Simulation summary

Task: estimate the DFT (PBEsol) result for the tetragonal Ta<sub>5</sub>Mo<sub>4</sub>(110) surface [I4/mmm, No. 139] (6.8 Å film).
Answer: surface energy 2.94 J/m²